Computed values

At the r²SCAN+U+rVV10 level, V₄Zn₂O₉ in C2/c (remark: the magnetic order is undecided) shows a largest local moment of 1.47 μB, a net magnetization of 0.00 T and an energy of the lowest non-ferromagnetic order relative to the ferromagnetic state of -5 meV per magnetic atom. According to r²SCAN, Sc₅Ge₂Sb₂ in Cmce (remark: the magnetic order is undecided) has a largest local moment of 0.10 μB, a net magnetization of 0.04 T, a magnitude of the spin polarization at the Fermi level of 30 % and an energy of the lowest non-ferromagnetic order relative to the ferromagnetic state of 0.0 meV per magnetic atom. At the r²SCAN+U level, ScFeCa₃Si₃O₁₂ in Ia3̄ shows a largest local moment of 4.08 μB, a net magnetization of 0.00 T and an energy of the lowest non-ferromagnetic order relative to the ferromagnetic state of -4 meV per magnetic atom. According to r²SCAN+rVV10, In₃Ba₂Li in Cm (remark: the magnetic order is undecided) has a largest local moment of 0.08 μB, a net magnetization of 0.03 T and a magnitude of the spin polarization at the Fermi level of 24 %. At the HSE level, MnAg₁₆Ge₇O₂₄ in P1 (remark: the magnetic order is undecided) shows a largest local moment of 2.37 μB and a net magnetization of 0.05 T. According to GGA-PBEsol, La7Ti8RuSb8O48 in C2 (remark: the magnetic order is undecided) has a largest local moment of 0.63 μB, a net magnetization of 0.01 T and an energy of the lowest non-ferromagnetic order relative to the ferromagnetic state of 0.0 meV per magnetic atom. According to r²SCAN, Ni₃Co₈ in C2/m has a largest local moment of 2.01 μB, a net magnetization of 1.66 T, a magnitude of the spin polarization at the Fermi level of 66 % and an energy of the lowest non-ferromagnetic order relative to the ferromagnetic state of 68 meV per magnetic atom. At the r²SCAN level, Ni₉Mn₂Nb in P4/mmm (remark: the magnetic order is undecided) shows a largest local moment of 3.56 μB, a net magnetization of 0.94 T, a magnitude of the spin polarization at the Fermi level of 38 % and an energy of the lowest non-ferromagnetic order relative to the ferromagnetic state of 3 meV per magnetic atom.